Computed values

Q: What does r2SCAN+rVV10 give for a film of cubic Al(100) on monoclinic Al2O3(100)?
A: The shortest distance across is 2.98 Å and the interface dipole is 0.78 eV.